Calculated properties

We ran HSE06+D3(BJ) on a neutral vanadium antisite on the Nb site (site 1 of 2) in Nb2WVS8 (Pmm2, #25) (calculated in a cell of 24 atoms) and found that its net spin moment of the cell is 2 μB and its largest spin moment on one atom is 1.602 μB.
We ran HISS on the neutral O vacancy in GdSnO (P4/nmm, #129) (calculated in a cell of 24 atoms) (remark: doubtful) and found that its net spin moment of the cell is 57.44 μB.
We ran LDA on a Sb dopant on a B site in magnesium boronitride (P4/mmm, #123) (site fraction 1/8) (remark: doubtful: the moment doesn't fit the electron count, so bands are partly filled on this k-mesh) and found that its net spin moment of the cell is 0.842 μB and its largest spin moment on one atom is 0.142 μB.
When a Re dopant on a Pb site in plumbous oxide (P4/nmm, #129) (site fraction 1/16) is calculated with LDA (remark: doubtful: the moment doesn't fit the electron count, so bands are partly filled on this k-mesh), the net spin moment of the cell is 2.852 μB and the largest spin moment on one atom is 1.564 μB.
When a Bi dopant on a Te site (6-fold site) in BaCaMnTe3 (Cmcm, #63) (site fraction 1/18) is calculated with r²SCAN+rVV10 (remark: not the ground state), the net spin moment of the cell is 29 μB and the largest spin moment on one atom is 4.456 μB.
When a Se dopant on an Al site in monoclinic aluminum orthoniobate (C2/m, #12) (site fraction 1/6) is calculated with r2SCAN, the net spin moment of the cell is 1 μB and the largest spin moment on one atom is 0.349 μB.
When a neutral Ni antisite on the Mg site in Mg6NiO8 (Fm-3m, #225) (calculated in a cell of 30 atoms) is calculated with MS0, the net spin moment of the cell is 2 μB and the largest spin moment on one atom is 1.686 μB.
When a Se dopant on a N site (site 3 of 3) in Mg2LaNbN4 (Pmn21, #31) (site fraction 1/16) is calculated with PBEsol, the net spin moment of the cell is 0.926 μB and the largest spin moment on one atom is 0.177 μB.
We ran PBEsol on the neutral I vacancy (4-fold site) in Ba4BiI5 (Immm, #71) (calculated in a cell of 30 atoms) (remark: doubtful) and found that its net spin moment of the cell is 0.497 μB and its largest spin moment on one atom is 0.020 μB.
We ran PBEsol+U on an As dopant on a S site in NpOS (P4/nmm, #129) (site fraction 1/8) and found that its net spin moment of the cell is 25.47 μB and its largest spin moment on one atom is 2.941 μB.
When Ag substituting for Ca in Ca2SiS4 (Fddd) (1 in 8) is calculated with r2SCAN, the net spin moment of the cell is 1 μB and the largest spin moment on one atom is 0.230 μB.
When a neutral native Ba interstitial in BaRhBiO6 (P312, #149) (calculated in a cell of 27 atoms) is calculated with AM05, the net spin moment of the cell is 4 μB and the largest spin moment on one atom is 0.725 μB.
When a Mn dopant on a Sc site (14-fold site) in Mg5Sc3 (Cmmm, #65) (site fraction 1/12) is calculated with PBEsol (remark: doubtful), the net spin moment of the cell is 3.092 μB.
We ran PBEsol on a Pb dopant on a Sc site in zircon-type scandium orthovanadate (12.5% Pb substitution) and found that its net spin moment of the cell is 1 μB and its largest spin moment on one atom is 0.202 μB.
We ran PBEsol on a neutral Ga vacancy in CsGaBr4 (Pnma) (24-atom cell) and found that its net spin moment of the cell is 1 μB and its largest spin moment on one atom is 0.414 μB.
We ran r2SCAN on neutral H in an interstitial position in Rb3KZn2Ge2 (Pm, #6) (calculated in a cell of 32 atoms) (remark: doubtful) and found that its net spin moment of the cell is 0.250 μB and its largest spin moment on one atom is 0.010 μB.
When a Ge dopant on a P site in lacroixite (NaAlPO4F) (site fraction 1/4) is calculated with r2SCAN, the net spin moment of the cell is 1 μB and the largest spin moment on one atom is 0.307 μB.
We ran r2SCAN on a Cd dopant on a vanadium site in TaVO5 (Pnma, #62) (site fraction 1/4) and found that its net spin moment of the cell is 3 μB and its largest spin moment on one atom is 1.054 μB.
When a C dopant on a Ga site in chalcopyrite copper thiogallate (I-42d, #122) (25% C substitution) is calculated with PBEsol, the net spin moment of the cell is 0.986 μB and the largest spin moment on one atom is 0.300 μB.
When a Ti dopant on a Bi site in Bi2S3O12 (C2/c, #15) (site fraction 1/4) is calculated with r2SCAN, the net spin moment of the cell is 1 μB.
When a Sb dopant on a Te site in Pb4S2SeTe (P4mm, #99) (site fraction 1/4) is calculated with PBEsol (remark: doubtful), the net spin moment of the cell is 0.482 μB and the largest spin moment on one atom is 0.057 μB.
We ran r2SCAN on a N dopant on an O site in vanadium(IV) oxyfluoride (Pnn2, #34) (site fraction 1/8) and found that its net spin moment of the cell is 7 μB and its largest spin moment on one atom is 0.818 μB.
When Ge substituting for N in PNF2 (Cmc21) (1 in 8) is calculated with PBEsol+D3(BJ), the net spin moment of the cell is 1 μB and the largest spin moment on one atom is 0.177 μB.
We ran PBEsol on a Ca dopant on a Ta site in Ba2LaTaO6 (R-3, #148) (site fraction 1/4) and found that its net spin moment of the cell is 3 μB and its largest spin moment on one atom is 0.376 μB.
When Sb substituting for Ge in Zr2TiGeO8 (P2) (1 in 4) is calculated with WC, the net spin moment of the cell is 0.998 μB and the largest spin moment on one atom is 0.194 μB.
When a Ge dopant on a Ta site in M'-type gadolinium orthotantalate (site fraction 1/4) is calculated with r2SCAN, the net spin moment of the cell is 27 μB and the largest spin moment on one atom is 6.932 μB.
When a neutral Ti-on-Mg antisite in MgTiCu4 (P4/mmm) (24-atom cell) is calculated with MS1 (remark: doubtful), the net spin moment of the cell is 2.504 μB.
We ran B3LYP on a Sc dopant on a W site in nickel tungsten oxide (P2/c, #13) (site fraction 1/4) (remark: not the ground state) and found that its net spin moment of the cell is 5 μB and its largest spin moment on one atom is 1.672 μB.
When a Ta dopant on a Sn site in CaLa2SnO6 (R-3, #148) (site fraction 1/4) is calculated with BEEF-vdW, the net spin moment of the cell is 0.999 μB and the largest spin moment on one atom is 0.436 μB.
We ran optPBE-vdW on the neutral As vacancy (site 1 of 2) in Ga6AlP5As2 (Cm, #8) (calculated in a cell of 42 atoms) and found that its net spin moment of the cell is 1 μB and its largest spin moment on one atom is 0.192 μB.
When V substituting for Te in Li2MnTeO6 (R3) (1 in 4) is calculated with PBEsol, the net spin moment of the cell is 11 μB and the largest spin moment on one atom is 2.436 μB.
We ran r²SCAN+D3(BJ)-ATM on a neutral O vacancy (4-fold site) in CuTi2O5 (C2/c) (32-atom cell) and found that its net spin moment of the cell is 2 μB and its largest spin moment on one atom is 0.515 μB.